CdP₄SeTl₄ in R3m by r2SCAN meta-GGA -> volume 27.9 Å³ per atom
BaMgSi (barium magnesium silicide) in P6₃/mmc by r2SCAN meta-GGA (remark: without LO-TO splitting) -> highest zone-center phonon frequency 303 cm⁻¹
La₂NiCdO₆ (lanthanum nickel cadmium oxide) in R3, R3-ordered, unlike-pair fraction 43% by LDA (VWN) (remark: doubtful: it includes the strain energy of another functional's geometry) -> energy relative to the R-3 order with 57% unlike pairs 86.51 meV/atom
As₂BrCa₄H in R-3m by HSE06 hybrid DFT -> calculated smallest direct gap 2.469 eV, hole mass (harmonic mean over directions) 0.694 m_e
ScAu₂Zn intermetallic in Fm-3m by mBEEF -> density of states within about 0.2 eV of the Fermi level 0.446 states/eV per atom, mean Fermi velocity 7.972 10⁵ m/s
YAg intermetallic in Cmcm by HSE06 hybrid DFT -> transverse speed of sound in a polycrystal 1.514 km/s, elastic Debye temperature 174.2 K
Ca2HfBiO6 in R3 by MACE-MPA-0 (machine-learned potential) (remark: without LO-TO splitting) -> highest zone-center phonon frequency 636 cm⁻¹
AlB₅N₄P₂ in R3, -1% (0001) biaxial strain by TASK -> hole mass (harmonic mean over directions) 0.636 m_e